* orthorhombic C2N2S [Pbca, no. 61], +3% (100) biaxial strain: rVV10 electron effective mass m* 1.79 mₑ
* MoReTe4 [Pmmn]: r²SCAN+rVV10 calculated band-gap energy 0.0 eV
* tetragonal Al3Co4Ta [P4/mmm, no. 123]: MACE-MPA-0 (machine-learned potential) elastic stiffness c44 101.1 GPa, νH 0.292, polycrystalline longitudinal sound velocity 6.161 km s⁻¹, speed of sound (shear waves, polycrystal) 3.336 km s⁻¹, elastic-constant Debye temperature TD 480.4 K
* Ti6CrAl5 [P2/m]: MACE-MPA-0 (machine-learned potential) enthalpy of formation -0.3 eV atom⁻¹
* trigonal Pd2TiO6 [P-31m, no. 162]: HSE06 calculated minimum direct band gap 2.460 eV, arithmetic mean of the Voigt and Reuss shear moduli 122.1 GPa, VRH-averaged elastic modulus E 313.4 GPa, elastic stiffness c11 434.9 GPa, elastic stiffness c12 176.4 GPa, elastic stiffness c13 184.1 GPa
* monoclinic C5H13Cl3N2Cd [P21, no. 4]: SevenNet-0+D3(BJ) (machine-learned potential) enthalpy of formation -0.4 eV atom⁻¹
* cubic Co2TaMg [Fm-3m, no. 225]: PET-OMat-S (machine-learned potential) polycrystalline longitudinal sound velocity 5.244 km s⁻¹, speed of sound (shear waves, polycrystal) 2.830 km s⁻¹, elastic-constant Debye temperature TD 393.5 K
* tetragonal BaRbTeF [P4/nmm, no. 129]: PET-MAD-S 1.6+D3(BJ) (machine-learned potential) V/N 32 A^3/atom
* CsLi2Br3 [P-4m2]: r²SCAN-L enthalpy of formation -1.9 eV atom⁻¹
* Ba2InP2 [Cmc21]: PBEsol V/N 31 A^3/atom
* Na4GaI5 [C2/m]: B3PW91 calculated minimum direct band gap 4.453 eV
* orthorhombic CuPbSrO2F2 [Cmcm, no. 63]: r2SCAN electronic DOS in a window of about ±0.4 eV centered on the Fermi energy 0.155 states/eV per atom, arithmetic mean of the Voigt and Reuss shear moduli 41.93 GPa, VRH-averaged elastic modulus E 110.6 GPa, νH 0.319, polycrystalline longitudinal sound velocity 4.778 km s⁻¹, speed of sound (shear waves, polycrystal) 2.466 km s⁻¹